Calculated properties

1. α-alumina, Zn substituting for Al adjacent to H at an interstitial site, charge +1, spin 1/2, about C1 symmetry, nucleus: O with 3 Al at 1.87 to 1.90 Å and 1 Zn at 2.23 Å, 2.63 Å from the atom with the most spin: PBEsol on HSE06 geometries ¹⁷O hyperfine coupling (A_xx + A_yy + A_zz)/3 -6.70 MHz, uniaxial hyperfine constant b of the oxygen-17 nucleus (A∥ = a + 2b) -9.06 MHz, nuclear quadrupole coupling constant of ¹⁷O 2.68 MHz, atomic spin population (Voronoi partitioning) 0.056 electrons
2. monoclinic hafnium oxide in P21/c, No. 14, Sn substituting for Hf adjacent to Zr substituting for Hf, charge -1, spin 1/2, about C1 symmetry, nucleus: O with 3 Hf at 2.12 to 2.19 Å and 1 Sn at 2.31 Å, 2.31 Å from the atom with the most spin: DD-PBE0 on HSE06 geometries (remark: this charge is never the stable one) ¹⁷O hyperfine coupling (A_xx + A_yy + A_zz)/3 -103 MHz, uniaxial hyperfine constant b of the oxygen-17 nucleus (A∥ = a + 2b) -12.0 MHz, nuclear quadrupole coupling constant of ¹⁷O -0.84 MHz, atomic spin population (Voronoi partitioning) 0.093 electrons